Calculated properties

r2SCAN gives Ga2Al2B3P7 (space group I-4m2) (lattice fixed to that of Ga2Al2B3As7) a calculated band gap of 1.2 eV.
HSE06+D3(BJ) gives La2I5Br (space group Amm2) a calculated band gap of 2.5 eV.
GW (G0W0 from r2SCAN) predicts that InGa3NP2As (space group Pmm2) (+3% biaxial strain parallel to (001), zero out-of-plane strain) has a calculated band gap of 0.5 eV.
HSE06 predicts that VSe (vanadium monoselenide) (space group P-6m2) (lattice fixed to that of TiSe) has a calculated band gap of 0.0 eV.
HSE06 gives YRhC2 (space group Amm2) (under uniaxial strain of +2% in the [010] direction, other dimensions fixed) a calculated band gap of 0.0 eV.
M08-SO predicts that LiIn2AsTe2 (space group I-4m2) has a calculated band gap of 2.5 eV.
When unstrained YN (Fm-3m) is measured, the band gap is 1.5 eV. M08-HX gives rock-salt yttrium nitride (sheared by +1.2% between the [001] and [110] axes) a calculated band gap of 3.4 eV.
HSE06 predicts that Cs2CdZnF6 (space group Fm-3m) has a calculated band gap of 5.7 eV.
HSE06 gives Sc2LaSi6 (space group P6/mmm) a calculated band gap of 0.0 eV.
rVV10 predicts that HfNb3S8 (space group C2/m) has a calculated band gap of 0.0 eV.
r2SCAN+SOC gives InB3P2Sb2 (space group P-4m2) a calculated band gap of 0.0 eV.
HSE06 gives KAuS2 (space group P4/mbm) a calculated band gap of 2.1 eV.
PBEsol+SOC predicts that Hf4IrAu (space group P4/mmm) has a calculated band gap of 0.0 eV.
HSE12s+SOC predicts that HfTe3 (hafnium tritelluride) (space group P2_1/m) has a calculated band gap of 0.0 eV.
DD-RSH-CAM gives In2Ga4NP4As (space group P1) (-0.5% biaxial strain parallel to (100)) a calculated band gap of 1.0 eV.
r2SCAN+rVV10 gives HfN2O6F2 (space group P-3m1) a calculated band gap of 3.6 eV.
HSE06 gives NaGeO6I (space group P312) (-3% biaxial strain parallel to (0001), zero out-of-plane strain) a calculated band gap of 5.3 eV.
HSE06 predicts that ZrWSe4 (space group P2/m) has a calculated band gap of 0.0 eV.
HSE06 gives BaLaAl2O6 (space group Fm-3m) a calculated band gap of 0.0 eV.
RS-DDH gives Te2O3F2 (space group P-1) (+1% biaxial strain parallel to (001)) a calculated band gap of 5.5 eV.
r2SCAN+D3(BJ) predicts that V2MoTe6 (space group C2/m) (-0.75% uniaxial deformation along [010]) has a calculated band gap of 0.0 eV.
PBEsol gives CdB2SiO6 (space group R-3) (on the lattice of CdB2GeO6) a calculated band gap of 3.6 eV.
optPBE-vdW predicts that ScZr2Al (space group P4/mmm) has a calculated band gap of 0.0 eV.
HLE16 predicts that AgZnAsO4 (space group I-4) (+1.5% biaxial strain in the (001) plane) has a calculated band gap of 3.2 eV.
GW (G0W0 from PBEsol) gives LiAg3I4 (space group I-42m) a calculated band gap of 3.2 eV.
HSE06+D3(BJ) predicts that InBiSe (space group P21/m) has a calculated band gap of 1.3 eV.
Experimentally, unstrained MgSiO3 (enstatite, Pbca) has a band gap of 8.8 eV (300 K, normal-incidence specular reflectance). HSE06 gives magnesium metasilicate post-perovskite (space group Cmcm) (-2% uniaxial deformation along [010]) a calculated band gap of 7.2 eV.
HSE06 predicts that KNa3Pt2H4 (space group P-4m2) has a calculated band gap of 2.1 eV.
HSE06 gives Ta2WO8 (space group Cm) (+2.25% biaxial strain parallel to (001)) a calculated band gap of 2.6 eV.
DSH predicts that LiHf2N3 (space group P-3m1) has a calculated band gap of 3.1 eV.
AM05 predicts that LaIrGa3 (space group I4mm) (on the lattice of LaNiGa3) has a calculated band gap of 0.0 eV.
LDA predicts that LiHfNO (space group P-6m2) has a calculated band gap of 1.7 eV.